Crystal  Case  Theory  Remark  Result
non-crystalline Si–B–Ca–La–O (19.2 at.% Si, 11.1 at.% B, 3.7 at.% Ca, 3 at.% La and 63.1 at.% O)  -  r²SCAN+rVV10  a learned potential made the glass  average Born effective charge of B 2.19 e; average Born effective charge of Ca 2.34 e; average Born effective charge of La 3.76 e; average Born effective charge of O -1.68 e; average Born effective charge of Si 3.25 e
amorphous Si52Al20Na16B12 oxide  -  r²SCAN+rVV10  a learned potential made the glass  Cahill minimum lattice thermal conductivity at 300 K 0.96 W/mK; high-temperature minimum thermal conductivity (Cahill model) 1.1 W/mK; longitudinal elastic wave speed 5.24 km s⁻¹; shear-wave velocity VS 3.10 km s⁻¹
non-crystalline Al2HfO5  Cr_Al, mean across sites  HSE06  this method missed its lab check; a learned potential made the glass; only 1 of 6 sites gave a value  vertical trap level above the valence band edge for q = +2 → +3 -0.50 eV; +2 → +3 charge transition level below the conduction band bottom, atoms fixed in the relaxed structure of charge state +2 6.23 eV
non-crystalline GeAsSe (atomic ratio Ge:As:Se = 43:17:40)  -  r²SCAN+rVV10  a learned potential made the glass  specific heat capacity in the harmonic approximation at 100 K 0.224 J/g·K; specific heat capacity in the harmonic approximation at 150 K 0.271 J/g·K; specific heat capacity in the harmonic approximation at 200 K 0.294 J/g·K; specific heat capacity in the harmonic approximation at 250 K 0.306 J/g·K; specific heat capacity in the harmonic approximation at 300 K 0.313 J/g·K; specific heat capacity in the harmonic approximation at 400 K 0.320 J/g·K
non-crystalline Hf–Sr–O (21.3 at.% Hf, 18.1 at.% Sr and 60.6 at.% O)  -  r²SCAN+rVV10  a learned potential made the glass  density ρ 6.856 g/cc; Young's modulus (Y) 86.098 GPa; mean cationic coordination number ⟨CN⟩ 6.073; mean bond length ⟨d⟩ 2.310 angstrom; formation energy relative to the pure elements -3.531 eV atom⁻¹
non-crystalline Ta–Zr–O (17.6 at.% Ta, 12.8 at.% Zr and 69.6 at.% O)  -  r²SCAN+rVV10  a learned potential made the glass  specific heat capacity in the harmonic approximation at 500 K 0.403 J/g·K; specific heat capacity in the harmonic approximation at 600 K 0.417 J/g·K
amorphous La2O3  Yb on La's site, mean over sites  HSE06  this method missed its lab check; a learned potential made the glass; often inside a band  vertical trap level above the valence band edge for q = 0 → -1 5.21 eV; 0 → -1 charge transition level below the conduction band bottom, atoms fixed in the relaxed structure of charge state 0 -0.45 eV
non-crystalline La–Si–O (34.4 at.% La, 4.7 at.% Si and 60.9 at.% O)  -  r²SCAN+rVV10  a learned potential made the glass; this method failed its lab check; its conductivities tend to be low  κAF(300 K) 0.701 W/mK; thermal diffusivity α at 300 K 0.337 mm²/s
non-crystalline Al–Sr–B–Si–O (15.5 at.% Al, 12.6 at.% Sr, 11.3 at.% B, 2.5 at.% Si and 58 at.% O)  -  r²SCAN+rVV10  a learned potential made the glass  density ρ 3.264 g/cc; Young's modulus (Y) 63.517 GPa; mean cationic coordination number ⟨CN⟩ 4.779; mean bond length ⟨d⟩ 2.075 angstrom; formation energy relative to the pure elements -3.088 eV atom⁻¹
non-crystalline SiTeSe (atomic ratio Si:Te:Se = 12:82:6)  -  r²SCAN+rVV10  a learned potential made the glass  density ρ 5.20 g/cc
non-crystalline Si–B–O–N (29.2 at.% Si, 7.8 at.% B, 49.2 at.% O and 13.9 at.% N)  -  r²SCAN with HSE06's shift  a learned potential made the glass  theoretical Tauc optical gap 5.914 eV; n at 633 nm 1.574
non-crystalline Si–Al–O–N (23.8 at.% Si, 17.2 at.% Al, 30.1 at.% O and 28.9 at.% N)  -  r²SCAN with HSE06's shift  a learned potential made the glass  theoretical Tauc optical gap 4.858 eV; n at 633 nm 1.811
non-crystalline Ta–Ti–Ba–O (21.5 at.% Ta, 7 at.% Ti, 1.8 at.% Ba and 69.7 at.% O)  -  r²SCAN+rVV10  a learned potential made the glass  average Born effective charge of Ba 2.98 e; average Born effective charge of O -2.50 e; average Born effective charge of Ta 6.25 e; average Born effective charge of Ti 4.94 e
non-crystalline Sc2O3  Nb_Sc, mean across sites  HSE06  this method missed its lab check; a learned potential made the glass  vertical trap level above the valence band edge for q = +2 → +1 4.66 eV; +2 → +1 charge transition level below the conduction band bottom, atoms fixed in the relaxed structure of charge state +2 0.82 eV; vertical trap level above the valence band edge for q = +1 → +2 2.47 eV; +1 → +2 charge transition level below the conduction band bottom, atoms fixed in the relaxed structure of charge state +1 3.02 eV; vertical trap level above the valence band edge for q = +1 → 0 5.21 eV; +1 → 0 charge transition level below the conduction band bottom, atoms fixed in the relaxed structure of charge state +1 0.26 eV
non-crystalline Al–Si–Hf–O (21.4 at.% Al, 11.1 at.% Si, 4.4 at.% Hf and 63.1 at.% O)  -  r²SCAN with HSE06's shift  a learned potential made the glass  theoretical Tauc optical gap 6.040 eV; n at 633 nm 1.671
non-crystalline Sn–In–Zn–O (20.8 at.% Sn, 12.8 at.% In, 2.9 at.% Zn and 63.6 at.% O)  -  r²SCAN+rVV10  a learned potential made the glass  average Born effective charge of In 3.32 e; average Born effective charge of O -2.10 e; average Born effective charge of Sn 4.06 e; average Born effective charge of Zn 2.22 e
non-crystalline SiO2  In_Si, mean across sites  r2SCAN  the same calculation in HSE06 failed its lab check; a learned potential made the glass  E(0/1−) - E_VBM 1.15 eV; E(1−/2−) - E_VBM 6.75 eV
non-crystalline Si–Y–La–O (18.2 at.% Si, 10.5 at.% Y, 7.6 at.% La and 63.6 at.% O)  -  r²SCAN+rVV10  a learned potential made the glass  optical relative permittivity ε_opt 3.15; zero-frequency dielectric constant 12.1
amorphous Ta68Hf32 oxide  -  r²SCAN+rVV10  a learned potential made the glass  specific heat capacity in the harmonic approximation at 100 K 0.125 J/g·K; specific heat capacity in the harmonic approximation at 150 K 0.181 J/g·K; specific heat capacity in the harmonic approximation at 200 K 0.225 J/g·K; specific heat capacity in the harmonic approximation at 250 K 0.259 J/g·K; specific heat capacity in the harmonic approximation at 300 K 0.284 J/g·K; specific heat capacity in the harmonic approximation at 400 K 0.318 J/g·K
non-crystalline Al–Si–Y–Ti–O–N (16.9 at.% Al, 14.5 at.% Si, 6 at.% Y, 2.8 at.% Ti, 41.2 at.% O and 18.5 at.% N)  -  r2SCAN  a learned potential made the glass  energy of formation (E_form) -2.536 eV atom⁻¹
non-crystalline Si–P–Ge–O (23 at.% Si, 5.8 at.% P, 3.6 at.% Ge and 67.6 at.% O)  -  r²SCAN+rVV10  a learned potential made the glass  density ρ 2.42 g/cc
non-crystalline In2O3  Ru_In  HSE06  this method failed its lab check; a learned potential made the glass; only 3 of 6 sites gave a value; often metastable  σ[ε(0/-1)] over sites, level referenced to the VBM 0.44 eV; σ[ε(+1/-1)] over sites, level referenced to the VBM 0.10 eV
non-crystalline Hf–La–Si–Ba–O (20.7 at.% Hf, 10 at.% La, 2.9 at.% Si, 2.1 at.% Ba and 64.3 at.% O)  -  r²SCAN+rVV10  a learned potential made the glass  average Born effective charge of Ba 2.83 e; average Born effective charge of Hf 4.78 e; average Born effective charge of La 4.21 e; average Born effective charge of O -2.43 e; average Born effective charge of Si 3.35 e
non-crystalline GaTeSe (atomic ratio Ga:Te:Se = 17:77:6)  -  r²SCAN+rVV10  a learned potential made the glass  density ρ 5.49 g/cc
non-crystalline GeTeS (atomic ratio Ge:Te:S = 40:37:23)  -  r²SCAN+rVV10  a learned potential made the glass  density ρ 4.72 g/cc
non-crystalline Hf–Al–O (30.2 at.% Hf, 3.7 at.% Al and 66 at.% O)  -  r²SCAN+rVV10  a learned potential made the glass; this method failed its lab check; its conductivities tend to be low  Allen–Feldman thermal conductivity κAF at T = 600 K 0.989 W/mK
non-crystalline Te–O–Li–Nb (25 at.% Te, 62.5 at.% O, 9.4 at.% Li and 3.1 at.% Nb)  -  r²SCAN+rVV10  a learned potential made the glass; this method failed its lab check; its conductivities tend to be low  Allen–Feldman thermal conductivity κAF at T = 600 K 0.631 W/mK
non-crystalline W–Nb–Ta–Pb–O (10 at.% W, 8.6 at.% Nb, 7.8 at.% Ta, 1.4 at.% Pb and 72.3 at.% O)  -  r²SCAN+rVV10  a learned potential made the glass; the cells have voids  average Born effective charge of Nb 6.06 e; average Born effective charge of O -2.28 e; average Born effective charge of Pb 3.46 e; average Born effective charge of Ta 6.35 e; average Born effective charge of W 5.64 e
amorphous Zn54In22Sn19Ga5 oxide  -  r²SCAN+rVV10  a learned potential made the glass; this method failed its lab check; its conductivities tend to be low  κAF(300 K) 0.794 W/mK; thermal diffusivity α at 300 K 0.304 mm²/s
amorphous Sn65Ga23Al12 oxide  -  r2SCAN  a learned potential made the glass  zero-frequency dielectric constant 12.734
non-crystalline Ta–Ge–Ti–O (16 at.% Ta, 8 at.% Ge, 6.7 at.% Ti and 69.3 at.% O)  -  r²SCAN+rVV10  a learned potential made the glass; this method failed its lab check; its conductivities tend to be low  Allen–Feldman thermal conductivity κAF at T = 100 K 0.362 W/mK; Allen–Feldman thermal conductivity κAF at T = 150 K 0.489 W/mK; Allen–Feldman thermal conductivity κAF at T = 200 K 0.580 W/mK; Allen–Feldman thermal conductivity κAF at T = 250 K 0.646 W/mK; Allen–Feldman thermal conductivity κAF at T = 400 K 0.764 W/mK; Allen–Feldman thermal conductivity κAF at T = 500 K 0.804 W/mK
amorphous Si76La24 oxynitride with 18% N  -  r²SCAN+rVV10  a learned potential made the glass  density ρ 3.54 g/cc